We ran TM on Mn9CoPt2 in P-3m1 (remark: not the ground state; doubtful: it includes the strain energy of another functional's geometry) and found that its energy of mixing from Mn3Co and Mn3Pt in the Pm-3m structure is 13.79 meV/atom.